Computed values

Si(110) surface with all other sites capped by H, gain peak (mostly the Ge-H stretch of GeH bonded to Ge and two Si) in the infrared difference spectrum (after less before, reacting groups only, field normal to the surface, 20 cm-1 line width) of the step SiH2Cl2(g) → SiHCl2* + H* (at two bonded surface atoms (bare Ge and bare Ge)), cell area 1.3 nm² by r2SCAN+rVV10 (remark: not checked against measurements; this method's intensities are noisy on Si and Ge, and weak ones by twofold or more; the product may have lower forms) → infrared intensity gained (per cell, as that of one line of the same height) 9.3 km/mol
a-SiO2 surface at a coverage of 4.1 OH/nm², gain peak (mostly the symmetric C-H stretch of CH3 bonded to N) in the infrared difference spectrum (after less before, reacting groups only, field normal to the surface, 20 cm-1 line width) of the step O-H* + O-Hf(C5H5)(NMe2)2* → (O)2Hf(C5H5)(NMe2)* + HNMe2 (earlier: HfCp(NMe2)3 binds at O-H and loses NMe2 as HNMe2), cell area 1.5 nm² by r2SCAN+rVV10 (remark: not checked against measurements; one small patch, and a learned potential made the glass; the product may have lower forms) → infrared intensity gained (per cell, as that of one line of the same height) 35 km/mol
hydroxylated monoclinic HfO2(-111), with 2.3 terminal OH and 2.3 bridging OH per nm², gain peak (mostly the umbrella of CH3 bonded to Si) in the infrared difference spectrum (after less before, reacting groups only, field normal to the surface, 20 cm-1 line width) of the step O-H* + SiMe3Cl → O-SiMe3* + HCl, 1.3 nm² cell by r2SCAN+rVV10 (remark: not checked against measurements; the product may have lower forms) → infrared intensity gained (per cell, as that of one line of the same height) 21 km/mol